Formula & System & Functional & Remark & Result \\
\hline
zinc-blende BP & Cu interstitial, each chemical potential set to the energy per atom of the pure element & HSE06 hybrid DFT & a lower state may be missing; not checked against measurements & formation energy with the Fermi level at midgap 3.98 eV; q minimizing the formation energy E_f(q) at EF = Eg/2 above the VBM 1 e; defect formation energy of the +1 charge state for EF at the valence band edge 3.00 eV \\
wurtzite GaN & Ir on the Ga site, each chemical potential set to the energy per atom of the pure element & r2SCAN with HSE06 band edges & not checked against measurements & formation energy with the Fermi level at midgap 5.36 eV; q minimizing the formation energy E_f(q) at EF = Eg/2 above the VBM 1 e \\